| Crystal | Case | Functional | Remark | k∥-conserving fraction of electron reflection | Interband reflection probability of electrons |
|---|---|---|---|---|---|
| bcc Mo(100) surface with one C adatom per surface cell | lateral cell area of 159 Å² | r²SCAN | not checked against measurements; the bare face reconstructs in this cell | 0.66 | 0.42 |